Simulation summary

Compound & Symmetry & Case & Theory & Re(ñ) of the film at 193 nm & Film k at 193 nm \\
\hline
Tb4IrAg & F-43m & gap: HSE06, wavelength: 193, period: 100, width: 30, height: 150 & r2SCAN, with independent particles & 1.27 & 1.69 \\
Bi2 O4 Sr1 & C2/m, #12 & gap: own, wavelength: 193, period: 100, width: 30, height: 150 & r2SCAN+rVV10, with independent particles & 2.01 & 1.21 \\